amorphous Mg50Si50 oxynitride with 40% N was studied in r²SCAN+rVV10 (remark: a learned potential made the glass; this method failed its lab check; its conductivities tend to be low), where its κ at 300 K in the Allen-Feldman model equals 1.23 W/m-K and its thermal diffusivity (300 K) equals 0.536 mm²/s. non-crystalline Si–Ca–O–N (26.2 at.% Si, 13.5 at.% Ca, 48.8 at.% O and 11.4 at.% N) was studied in r²SCAN+rVV10 (remark: a learned potential made the glass; this method failed its lab check; its conductivities tend to be low), where its κ at 300 K in the Allen-Feldman model equals 0.880 W/m-K and its thermal diffusivity (300 K) equals 0.434 mm²/s.